Computed values

compound  system  functional  remark  result
zinc blende carborundum  Ni on the C site, 1×10²⁰ cm⁻³ defects in the +2 charge state, Ni displaced on relaxation into an interstitial–vacancy-like pair, without phonon–carrier scattering  r2SCAN + T-matrix and Boltzmann transport  this method missed its lab check on dopants that give free carriers; the defect's scattering is probably a little low  average phonon-defect scattering rate at 2 THz 1.0 ns⁻¹; average phonon-defect scattering rate at 3 THz 21 ns⁻¹; average phonon-defect scattering rate at 4 THz 170 ns⁻¹; average phonon-defect scattering rate at 6 THz 240 ns⁻¹; average phonon-defect scattering rate at 8 THz 170 ns⁻¹; average phonon-defect scattering rate at 12 THz 150 ns⁻¹
beta-gallia  interstitial Cu atom, charge state +1, free-carrier scattering neglected, defect concentration 1 × 10²⁰ cm⁻³  r2SCAN + T-matrix and Boltzmann transport  this method missed its lab check on dopants that give free carriers; the defect's scattering is probably a little low; the longest shear waves are probably too slow  average phonon-defect scattering rate at 1 THz 0.43 ns⁻¹